Compound	Symmetry	Theory	Average volume per atom [Å^3/atom]
Zr5Ni2Pd	P-4m2	PBEsol	17.8